Calculated properties

According to DFT-HSE06, Si on La's site next to a vacancy of La in hexagonal La2O3 [P-3m1] (remark: the host may rearrange around Si_La–v_La(-4); Si_La–v_La(-4) may not be converged; Si_La–v_La can rearrange into a lower defect) has a binding energy (positive if they attract) (Si_La(-1) + v_La(-3) → Si_La–v_La(-4)) of 0.27 eV.